Simulation summary

homogeneous gas-phase protolytic reaction between SiCl$_{4}$ and HBr producing SiBrCl$_{3}$ and HCl
functional: r2SCAN-D4//ωB97X-D3(BJ)
reaction enthalpy ΔH$_{r}$ (298 K): 8.0 kJ/mol

vapor-phase conversion of MoOCl$_{3}$ and SiCl$_{3}$ into MoOCl$_{2}$ and SiCl$_{4}$ by an abstraction mechanism
functional: CCSD(T)//ωB97X-D3(BJ)
remark: the same calculation in ωB97M-V missed its lab check on transition metals' reaction enthalpies
reaction enthalpy ΔH$_{r}$ (298 K): -139.7 kJ/mol